Simulation summary

monoclinic hafnia (space group No. 14), substitutional Ba on the Hf site paired with the O vacancy, charge -1, spin 1/2, on the O site with 3 Hf at a mean 2.08 Å, about C1 symmetry, nucleus: Hf with 6 O at 1.99 to 2.24 Å, 3.59 Å from the atom with the most spin; PBEsol on HSE06 geometries; Voronoi atomic spin population ρ: 0.208 electrons
loss of one H atom from adsorbed CH2CHC to the surface, forming CHCHC* and H*, on Si-terminated Mo5Si3(110); rev-vdW-DF2 (remark: not checked against measurements); ΔEr (each adsorbed species calculated separately): 0.21 eV
diamond cubic Si (space group Fd-3m), Pt on Si's site next to Se on Si's site, net spin 1 μB at charge +1 and 2 μB at charge 0; HISS (remark: the spin is unsure; from an extrapolated curve; such barriers missed their lab check, and real ones can be far lower); classical e⁻ capture barrier (CCD curve crossing, q_initial = +1): 0.46 eV; classical activation energy for hole capture at charge 0, from the CC diagram: 0.83 eV
amorphous SiO2 with free OH at a surface density of 1.4 groups/nm², one impact of a neutral 25 eV Cl atom, normal incidence, impact parameters 0.34 Å to O (0.6 Å deep) and 1.46 Å to Si (1.2 Å deep), slab at 0 K, depth measured from the topmost host atom, positive inward; r2SCAN molecular dynamics (remark: one trajectory, not a mean; a learned potential made the glass); ΔE_pot(t = 0.8 fs): -0.07 eV; ΔE_pot(t = 6.2 fs): -0.15 eV; ΔE_pot(t = 11.5 fs): 0.32 eV; ΔE_pot(t = 17.2 fs): 5.06 eV; ΔE_pot(t = 22 fs): 8.52 eV; ΔE_pot(t = 25 fs): 7.25 eV
bare β-Si3N4 (10-10) surface, surface N atom (bonded to 3 Si; 2.0 Å below the adsorbate-free surface's top heavy atom) beside reacted aniline (split into C6H6N (on Si) and H (on N)), coverage 0.76 × 10¹⁴ cm⁻²; HSE06 ΔSCF on r2SCAN+rVV10 geometries (remark: its lab check passed, but had no case like this; other products may be lower); N 1s binding energy (referenced to the vacuum level of the adsorbate-free surface, calibrated to one measured line): 402.91 eV; ΔBE(N 1s) vs. the substrate peak: -0.68 eV
α-Al2O3 (space group R-3c), Ag on Al's site, charge 0, spin 1, about C3 symmetry, nucleus: Ag with 6 O at 2.04 to 2.13 Å, part of the defect and with the most spin; HSE06 (remark: transition-metal guests' couplings missed their lab check; the orbital term is left out, and may be large); axial component b of the ¹⁰⁷Ag hyperfine tensor (A∥ = A_iso + 2b): 1.61 MHz
germanium(IV) nitride (space group No. 176), structure type β-Si3N4, tensile axis ∥ [0001], other σij = 0; PBEsol; true stress at 1% tensile strain: 3.66 GPa; true stress at 2.5% tensile strain: 8.70 GPa; true stress at 5% tensile strain: 16.1 GPa; true stress at 7.5% tensile strain: 22.1 GPa; true stress at 10% tensile strain: 27.0 GPa; true stress at 12.5% tensile strain: 30.6 GPa
reaction Rh(cod)(Cp)* → Rh(cyclo[CCHCHCHCH])(cod)* + H* on Rh(211) precovered with 7.3 CO per nm², 1.78 nm² cell, cod: 1,5-cyclooctadiene; harmonic transition-state theory on rev-vdW-DF2 (remark: this method missed its lab check on clean surfaces' barriers; may be too fast, as any rise to the separated fragments isn't counted); log10 of the unblocked reaction probability per gas-surface encounter at 300 °C (no blocking by the layer): 0.0